DFT results

Compound, Space group, System, Method, Remark, Result
monoclinic ordered Si2.5Ge0.5N4, #9, +1% biaxial strain in the (001) plane, DFT (PBEsol), -, calculated minimum vertical band gap 4.025 eV
cubic NaLaZr2O6, #225, -, DFT-LDA, -, mean atomic volume 13.3 Å³ per atom
Na2CoNiO4, P-3m1, -, DFT-LDA, -, N(E) within ~0.2 eV of E_F 0.384 states/eV per atom; spin polarization near the Fermi level 81.48 %; maximum spin magnetic moment on a single atom 0.716 μB
tetragonal RbLiSn2Cl6, #123, at 3 GPa, SevenNet-0 (machine-learned potential), -, mean atomic volume 29.8 Å³ per atom
Mg2SnGeO6, R3, -, DFT (PBE), -, mean atomic volume 10.9 Å³ per atom
hexagonal LiInO2, #187, -, r2SCAN meta-GGA, -, calculated minimum vertical band gap 1.567 eV
zinc blende Si0.5Sn0.5, -, -, DFT (PBE), doubtful: it includes the strain energy of another functional's geometry, energy difference ΔE with respect to the R3m phase -2.98 meV per atom
TaHfC2, C2/m, -, DFT (PBE), doubtful, N(E) within ~0.4 eV of E_F 0.276 states/eV per atom
monoclinic InAu7O4, #12, +3% biaxial strain in the (100) plane, DFT (PBE), doubtful, a-axis lattice constant 6.845 angstrom; average nearest-neighbor distance ⟨d_NN⟩ 2.112 angstrom; distance from oxygen to the closest atom in its first coordination shell 2.065 angstrom; first-shell O bond distance (max.) 2.115 angstrom
cubic NbW, #221, -, DFT (PBE), -, N(E) within ~0.2 eV of E_F 0.622 states/eV per atom; Fermi-surface average of v_F 7.758 10⁵ m/s
hexagonal Pt6GeSi2, #174, -1.5% biaxial strain in the (0001) plane, rSCAN, -, N(E) within ~0.2 eV of E_F 0.195 states/eV per atom
monoclinic ordered Sc0.875In0.125N, #12, -0.5% biaxial strain in the (010) plane, DFT (PBE), -, electron effective mass 0.28 m₀
Ti3Mo3Al2C4, P3m1, -, DFT (PBEsol), -, E_f -0.53 eV per atom
CdZnSeTe, P3m1, -, MACE-MPA-0 (machine-learned potential), -, mean atomic volume 29.9 Å³ per atom
hexagonal ordered In0.5Ga0.5S, #187, on the lattice of InGaSe2, PBE+D3(BJ), without LO-TO splitting, highest Γ-point phonon frequency 309 1/cm
monoclinic Mn2NiTeO6, #14, -, PBE+U, -, magnetization M 0.00 Bohr magnetons per atom
tetragonal LaLuAl2O6, #123, -, DFT (PBE), doubtful, m_h* (harmonic average over directions) 0.889 m₀
rhombohedral Ga2InN3, #146, +0.8% uniaxial strain along [0001], DFT (PBEsol), -, electron effective mass 0.10 m₀
monoclinic ordered Mg0.875Zn0.125O, #10, at 3 GPa, DFT (PBE), -, calculated minimum vertical band gap 3.753 eV
cubic Sr2CuSbO6, #225, -, SCAN, -, N(E) within ~0.2 eV of E_F 0.175 states/eV per atom; spin polarization near the Fermi level -59.67 %; maximum spin magnetic moment on a single atom 1.037 μB
tetragonal Bi2OSI2, #115, -, r²SCAN+D4, -, lowest zone-centre optic mode frequency (negative when imaginary) -101.5 1/cm
MgO, Fm-3m, -, PBE+D3(BJ), doubtful, average nearest-neighbor distance ⟨d_NN⟩ 2.104 angstrom; mean Mg-site bond distance (CN = 2) 2.104 angstrom
LiCrSSe, R3m, -, DFT (PBE), -, magnetization M 0.75 Bohr magnetons per atom
tetragonal MnCoNi6, #123, -, DFT (PBE), -, mean atomic volume 11.2 Å³ per atom
hexagonal VAl, #187, +1.5% biaxial strain in the (0001) plane, r2SCAN meta-GGA, -, N(E) within ~0.2 eV of E_F 0.584 states/eV per atom; Fermi-surface average of v_F 3.932 10⁵ m/s
orthorhombic Zn3S2Se, #44, -1% biaxial strain in the (010) plane, DFT (PBEsol), -, first-shell Zn bond distance (max.) 2.432 angstrom; out-of-plane strain normal to (010) 0.794 %
orthorhombic InGaSeTe, #38, -, DFT (PBE), -, N(E) within ~0.4 eV of E_F 0.072 states/eV per atom; energy relative to the Fmmm ordering -1.939 meV per atom
Pb4SnS4Se, R3m, -1.6% biaxial strain in the (11-20) plane, rSCAN, -, calculated E_g 0.25 eV
orthorhombic KBiHf2O6, #38, "+4.5% biaxial strain in the (001) plane, other dimensions held", HSE06@PBE, -, calculated E_g 4.68 eV
InAlPSb, Pmm2, -1% biaxial strain in the (001) plane, GW (G0W0 from PBE), -, calculated E_g 0.65 eV
tetragonal Ga2AlC2, #139, -, MACE-MPA-0 (machine-learned potential), doubtful: it relaxed to a cell whose proportions differ from the given one's by over 8%, lowest zone-centre optic mode frequency (negative when imaginary) -155.8 1/cm
trigonal Sn6S, #163, -1% biaxial strain in the (0001) plane, rev-vdW-DF2, doubtful, strain energy per atom 1.491 meV per atom